DFT results

LAK on r²SCAN geometries gives GaSb (F-43m) with 6.25% of the Ga atoms replaced by Sn (1.1×10²¹ cm⁻³) (periodic array of neutral dopants, at the undoped r2SCAN+rVV10 lattice, no spin-orbit coupling) (remark: not checked against measurements) a number of free electrons per dopant of 1.
HSE06 on r²SCAN geometries gives MgZnO2(Pmc21):Ga_Zn 6.25%, 1.3×10²¹ cm⁻³ (ordered alloy, periodic array of neutral dopants, at the undoped r2SCAN lattice, no spin-orbit coupling) (remark: not checked against measurements) a number of free electrons per dopant of 1 and a calculated band gap of the undoped host of 3.844 eV.
TASK on r²SCAN geometries predicts that ZnO (P63mc) with Ge on 2.78% of the Zn sites (1.2×10²¹ cm⁻³) (periodic array of neutral dopants, at the undoped r2SCAN lattice, site symmetry 3m, no spin-orbit coupling) (remark: not checked against measurements; another form is close in energy, and other methods may prefer it) has a number of free electrons per dopant of 2.
LAK on r²SCAN geometries predicts that InAlP2 (P-4m2) at a substitutional Si doping level of 1.4×10²¹/cm³ (12.5% of Al positions) (ordered alloy, periodic array of neutral dopants, at the undoped r2SCAN lattice, no spin-orbit coupling) (remark: not checked against measurements) has a number of free electrons per dopant of 1.
TASK on r²SCAN geometries gives Br-substituted ZnTe (F-43m, 3.12% Br occupancy on the Te site, 5.6×10²⁰ cm⁻³) (periodic array of neutral dopants, at the undoped r2SCAN+rVV10 lattice, no spin-orbit coupling) (remark: not checked against measurements) a number of free electrons per dopant of 1.
r2SCAN meta-GGA gives cubic SrTiO3 (Pm-3m) with H on 1.23% of the O sites (6.2×10²⁰ cm⁻³) (periodic array of neutral dopants, at the undoped r2SCAN lattice, no spin-orbit coupling) (remark: not checked against measurements) a number of free electrons per dopant of 1.
TASK on r²SCAN geometries gives heavily iodine-doped SnO2 (P42/mnm) with 1.04% oxygen-site substitution (5.7×10²⁰ cm⁻³) (periodic array of neutral dopants, at the undoped r2SCAN lattice, site symmetry m, no spin-orbit coupling) (remark: not checked against measurements; another form is close in energy, and other methods may prefer it) a number of free electrons per dopant of 1.
LAK on r²SCAN geometries predicts that InGaZnO4 (R3m) with W on 6.25% of the Zn sites (7.7×10²⁰ cm⁻³) (crystal with Ga and Zn in separate layers, periodic array of neutral dopants, at the undoped r2SCAN lattice, site symmetry 3m, no spin-orbit coupling) (remark: not checked against measurements; one dopant per cell can't show mixed charge states) has a number of free electrons per dopant of 2.
LAK on r²SCAN geometries gives I-substituted CdTe (F-43m, 3.12% I occupancy on the Te site, 4.5×10²⁰ cm⁻³) (periodic array of neutral dopants, at the undoped r2SCAN+rVV10 lattice, no spin-orbit coupling) (remark: not checked against measurements) a number of free electrons per dopant of 1.